Calculated properties

wurtzite gallium mononitride, Li$_{Ga}$–H$_{i}$ complex, charge +1, spin 1, about Cs symmetry, nucleus: N with 4 Ga at 1.94 to 1.96 Å, 3.0 Å from the atom with the most spin, mean of 2 alike by r2SCAN on HSE06 geometries -> ¹⁴N nuclear quadrupole coupling constant 0.37 MHz, N↑ − N↓ in the atom's Voronoi cell 0.068 electrons
tetragonal Ta$_4$N$_5$ (space group I4/m, no. 87), migration of the sodium interstitial by r²SCAN (remark: not checked against measurements; a lower path may be missing) -> energy barrier for migration parallel to [001] 5.35 eV, E$_m$ (3D), upper bound 5.63 eV, formation energy of the highest transition state for Na migration, referenced to bulk Na 5.79 eV
monoclinic arsenic(III) selenide (space group C2/m, no. 12), Re$_{As}$, 4i site, CN = 6 (Se), mean d = 2.68 Å by DD-RSH-CAM (remark: a further charge may be stable; this method missed its lab check) -> most positive stable charge 1 e
cubic boron monoarsenide (space group F-43m, no. 216), interstitial copper at a coherent (111) twin boundary, rotation-related twin domains, q = +1, E − E$_{bulk}$, with E$_{bulk}$ at its most stable bulk site on the polar boundary's lower-energy side by r2SCAN (VASP) (remark: not checked against measurements; uncertain by about 0.005 eV from the potential step across the fault) -> defect site energy at a distance of 0.6 Å from the central plane of the fault in the anion-face direction (coordination: 3 B) 0.142 eV, E$_{site}$ (2.5 Å from the fault midplane toward the cation face, neighbors: 4 B) 0.004 eV, site energy at 2.5 Å from the fault center toward the anion face, next to 4 As and 6 B 1.136 eV, relative defect energy ΔE at a site with 4 arsenic and 6 boron neighbours, 3.1 Å from the fault mid-plane on the cation-face side 1.140 eV, defect site energy at a distance of 3.1 Å from the central plane of the fault in the anion-face direction (coordination: 4 B) -0.008 eV, E$_{site}$ (5.2 Å from the fault midplane toward the cation face, neighbors: 4 B) 0.030 eV
HfZrO4 (space group Pc), Ga on Hf's site next to W on Hf's site, polar orthorhombic phase, Hf and Zr in alternate (001) planes, charge 0, spin 1/2, about C1 symmetry by HSE06 -> total spin population on the Ga atoms 0.00 electrons, total spin population on the Hf atoms 0.01 electrons, total spin population on the O atoms 0.21 electrons, total spin population on the W atoms 0.76 electrons, total spin population on the Zr atoms 0.03 electrons
polar orthorhombic (Pca21) ZrO2 with Al on 12.5% of the cation sites and compensating vacancies on 3.12% of the O sites, with the dopants filling adjacent cation planes in turn, normal to the polar phase's c axis, stress-free, Zr28Al4O62 cell by HSE06 (remark: not checked against measurements; the polar phase is strongly distorted) -> theoretical bandgap (counting any defect levels) 5.3 eV
the reaction HF* + O* → OH* + F* on Rh(100) by optB88-vdW//rev-vdW-DF2 (remark: not checked against measurements) -> ΔE of reaction with adsorbates at infinite separation -0.54 eV
single In atom adsorbed on the distorted bare (100) surface of cubic TaN by rev-vdW-DF2 (remark: the same calculation in r2SCAN+rVV10 missed its lab check on metal adatoms; a soft, vacancy-free slab, unlike the real crystal) -> adsorption energy relative to the free atom (negative = bound) -2.285 eV
vacant N site near the junction of Si$_2$N$_2$O with the (001) surface of Si, 1.4 Å deep in the a-Si$_2$N$_2$O layer measured from interface 1, bonded to 3 Si by TASK (remark: one site in one model; a metastable level in HSE06; includes a wider rearrangement of the stack; the same calculation in HSE06 missed its lab check) -> thermodynamic transition level ε(0/-1) relative to the Si valence band maximum 0.66 eV
a-InZnO (In:Zn = 1:2), O atom (of a hydroxyl; neighbours Zn at 1.97 Å (which has 4 O), Zn at 2.19 Å (5 O); H at 0.976 Å; 0.98 Å from the defect) at interstitial H (charge -1; as a hydroxyl; nearest metals Zn at 2.4 Å, Zn at 2.5 Å, Zn at 2.5 Å, Zn at 2.5 Å and In at 3.1 Å) by r2SCAN ΔSCF (remark: a learned potential made the glass; it may ionize in a larger cell; metals trap two of the electrons, and in HSE06 such forms are almost never as stable as charge +1; includes a lasting rearrangement of the glass; without the cell's charged background, about 0.2 eV higher per unit of positive charge) -> oxygen 1s core-level binding energy minus its mean value in the film without defects 0.55 eV
gas-phase reaction Ru(EtCp)(dmpd) + Si(NH2)4 → Ru(dmpd)(NH2) + Si(NH2)3(cyclo[C(CH2CH3)CHCHCHCH]), second reactant: a molecular model of an amino group; surface modeled: silicon nitride; dmpd: 2,4-dimethylpentadienyl by transition-state theory with Eckart tunneling on ωB97M-V//ωB97X-D3(BJ) (remark: not checked against measurements; another of the model's groups binds in the highest saddle, which may lie too low; a lower saddle may exist) -> log10(k$_∞$/cm³ molecule⁻¹ s⁻¹) at 100 °C -50.5, log10(k$_∞$/cm³ molecule⁻¹ s⁻¹) at 200 °C -41.9, log10(k$_∞$/cm³ molecule⁻¹ s⁻¹) at 300 °C -37.5, log10(k$_∞$/cm³ molecule⁻¹ s⁻¹) at 400 °C -34.4
lone Na adatom on bare anatase TiO$_2$(101) by r2SCAN+rVV10 (remark: this method missed its lab check on barriers) -> lowest hopping diffusion barrier 0.614 eV, adatom migration barrier for hopping in the second most favorable direction 1.035 eV